Computed values

Within DFT-r2SCAN, H₈Mn₃P₂O₁₂ (P2₁/c) (remark: not the ground state; without LO-TO splitting) is found to have a highest phonon wavenumber at q = 0 (without LO–TO splitting) of 3367 cm^-1.